crystal & space group & method & ΔE$_f$ [eV per atom] \\
\hline
HfTi$_2$Ga$_4$ & Immm, #71 & r2SCAN meta-GGA & -0.46 \\